First-principles data

## Hf(OiPr)4 adsorbed on α-cristobalite SiO2(101) with 4.9 single silanols per nm², associative (non-dissociative) adsorption at 0.61 nm⁻²
r2SCAN+rVV10 results
remark: this method missed its lab check; counts from the monomer, though the vapour can be largely dimers; at best metastable, as a reacted form is lower in r2SCAN+rVV10
adsorption energy, defined as E(adsorbate/surface) − E(surface) − E(free adsorbate): -1.69 eV

## AlMe2(OiPr) adsorbed on Ir(111), with a quarter layer of O in fcc hollows (2×2), coverage 0.98 per nm², intact
rev-vdW-DF2 results
remark: not checked against measurements; counts from the monomer, though the vapour can be largely dimers; at best metastable, as a reacted form is lower in r2SCAN+rVV10
adsorption energy, defined as E(adsorbate/surface) − E(surface) − E(free adsorbate): -2.03 eV

## Al(CH2CHCH2)Cl2 adsorbed on Al/Co-terminated CoAl(110)
r2SCAN+rVV10//rev-vdW-DF2 results
remark: the same calculation in rev-vdW-DF2 missed its lab check; some starts fell apart, so it may be short-lived; the slab's lower magnetic state isn't used
energy of adsorption (negative = exothermic): -3.30 eV
E_f (vs. Al(s), CH4(g), HCl(g), H2(g)): -1.75 eV

## GaEt3 adsorbed on hydroxylated bixbyite In2O3(111), with 3.4 bridging OH per nm², coverage 0.56 per nm², intact
ωB97M-V//r2SCAN+rVV10 results
remark: not checked against measurements; at best metastable, as a reacted form is lower in r2SCAN+rVV10
adsorption energy, defined as E(adsorbate/surface) − E(surface) − E(free adsorbate): -1.68 eV

## AlMe2Cl adsorbed on Cu(100), with half a layer of Cl in fourfold hollows (c(2×2)), associative (non-dissociative) adsorption at 0.99 nm⁻²
r2SCAN+rVV10 results
remark: not checked against measurements; counts from the monomer, though the vapour can be largely dimers
adsorption energy, defined as E(adsorbate/surface) − E(surface) − E(free adsorbate): -0.57 eV

## SiMe3(OMe) adsorbed on amorphous HfO2 with 6.7 OH per nm², coverage 0.84 per nm², intact
r2SCAN+rVV10 results
remark: not checked against measurements; one small patch, and a learned potential made the glass
adsorption energy, defined as E(adsorbate/surface) − E(surface) − E(free adsorbate): -1.28 eV

## Ru(C6H6)(chd) adsorbed on Ru(0001) precovered with 1.3 chd per nm², 1.59 nm² cell, chd: 1,3-cyclohexadiene
r2SCAN+rVV10//rev-vdW-DF2 results
remark: the same calculation in rev-vdW-DF2 missed its lab check on clean surfaces; the search may have missed a lower arrangement of the layer
energy of adsorption (negative = exothermic): -1.52 eV
weakening of adsorption relative to the clean surface (positive if weaker): 0.63 eV

## Al(C2H5)2Cl adsorbed on IrAl(110) exposing both Al and Ir atoms
rev-vdW-DF2 results
remark: this method missed its lab check
energy of adsorption (negative = exothermic): -2.12 eV
E_f (vs. Al(s), CH4(g), HCl(g), H2(g)): -0.39 eV

## thiophene adsorbed on bare Si(100), with buckled dimers (p(2×2)), associative (non-dissociative) adsorption at 0.85 nm⁻²
HSE06-D3//r2SCAN+rVV10 results
remark: the same calculation in r2SCAN+rVV10 missed its lab check
adsorption energy, defined as E(adsorbate/surface) − E(surface) − E(free adsorbate): -2.52 eV

## SiH(NMe2)3 adsorbed on bare TiN(100), associative (non-dissociative) adsorption at 0.86 nm⁻²
vdW-DF2 results
remark: the same calculation in r2SCAN+rVV10 missed its lab check
adsorption energy, defined as E(adsorbate/surface) − E(surface) − E(free adsorbate): -0.37 eV

## fluorinated wz-ZnO(10-10) (11.9 F/nm²) with adsorbed Cl2, associative (non-dissociative) adsorption at 0.75 nm⁻²
rev-vdW-DF2//r2SCAN+rVV10 results
remark: not checked against measurements; the surface is metastable, as it has a lower form
adsorption energy, defined as E(adsorbate/surface) − E(surface) − E(free adsorbate): -0.27 eV

## MoOCl2 on Si-terminated tetragonal MoSi2(112)
optB88-vdW//rev-vdW-DF2 results
remark: the same calculation in rev-vdW-DF2 missed its lab check; some starts fell apart, so it may be short-lived
energy of adsorption (negative = exothermic): -3.98 eV
E_f (vs. Mo(s), HCl(g), H2O(g), H2(g)): -3.21 eV